crystal, symmetry, case, method, result
B2S2O9, C2, at 6 GPa, rev-vdW-DF2, CBM effective mass 0.69 m_e
InGaCl6, C2, -, rev-vdW-DF2, median optical transition energy 8.192 eV
Zn2SrBaCl8, I-4, -, HSE06+BSE, electron–hole binding energy of the lowest direct excitonic state 0.718 eV; spectral position of the lowest-energy bright exciton 5.316 eV; energy at which optical absorption first reaches 10 per micrometre 5.154 eV; reflectivity at 589 nm 9.203 %; refractive index at a wavelength of 589 nm 1.871
LiAg8, P-3m1, [0001] axis strained uniaxially by -2.25%, CHGNet 0.3.0 (machine-learned potential), total energy per atom referenced to zero strain 1.821 meV per atom; axial stress under uniaxial loading (tensile positive) -1.583 GPa